Simulation summary

* VMoF₆ [R-3, #148]: DFT (r2SCAN) (remark: doubtful) me* 2.44 mₑ
* ordered AgIn₀.₅Ga₀.₅SeTe(100) surface [C2, #5], 9.3 Å thick film: r²SCAN+D4 (remark: doubtful: the cells may differ in a second way, such as a distortion that only some of them made, so their differences needn't come from the stated change) ionization potential (IP) 5.53 eV
* PtB [R-3m], Cl substituting for B, 1 in 14: hybrid DFT (HSE06) ΔE_sub 4.46 eV
* CaAl₂Se₄(100) surface [I422, #97], 3.7 Å thick film: hybrid DFT (HSE06) calculated bandgap 3.72 eV
* Zn₂SiO₄-V, point defect Cu(Si), 1/4 substitution: AM05 (remark: doubtful: it includes the strain energy of another functional's geometry) ΔE_sub 8.55 eV
* LaPdGeN [P4/nmm]: PET-MAD-S 1.6 (machine-learned potential) formation energy per atom -1.03 eV atom⁻¹
* NiPd₇B₄ [Cm, #8]: DFT (r2SCAN) mean atomic volume 12.4 Å3/atom
* MnCo₂CuN [P2/m, #10], point defect Zn(Cu), 1/6 substitution: MACE-MPA-0 (machine-learned potential) ΔE_sub -0.54 eV